Within DFT (PBEsol), S2 Zr1 (#29) is found to have an energy relative to the Fm-3m structure of -186.2 meV/atom. rhombohedral double perovskite Ba2BiTaO6 was studied in DFT (PBEsol) (remark: doubtful: it includes the strain energy of another functional's geometry), where its energy relative to the Fm-3m structure equals -19.74 meV/atom. Within PET-OMAD-S (machine-learned potential), Na2 S1 (#194) is found to have an energy relative to the Fm-3m structure of 85.05 meV/atom. K2SnBr6 (P21/c) was studied in PET-OMAD-S (machine-learned potential), where its energy relative to the Fm-3m structure equals -14.37 meV/atom. Within SCAN, tetragonal K2SnCl6 (remark: doubtful: it includes the strain energy of another functional's geometry) is found to have an energy relative to the Fm-3m structure of -4.93 meV/atom. Cu2Te (I41/amd) was studied in PET-OMAD-S (machine-learned potential), where its energy relative to the Fm-3m structure equals 75.52 meV/atom. Ba1 O6 Sr1 Zr2 (#123) was studied in SevenNet-0+D3(BJ) (machine-learned potential), where its energy relative to the Fm-3m structure equals -3.51 meV/atom. Within MACE-MPA-0 (machine-learned potential), fluorite-type Al2Cu (I4/mmm symmetry prior to optimization) is found to have an energy relative to the Fm-3m structure of 0.00 meV/atom.